{"compound": "monoclinic NdKGeS4", "space_group": "P21, monoclinic", "method": "r2SCAN, an upper bound", "polarisation reversal barrier [meV atom⁻¹]": 7.6}